Within SCAN, FeScBi2O6 in R3, no. 146 is found to have a largest spin moment on one atom of 4.100 μB.

An atomically thin sheet of ReWSe4 in Cm, no. 8 (3-layer-thick film) was studied in PBE+D3(BJ), where its work function equals 4.14 eV.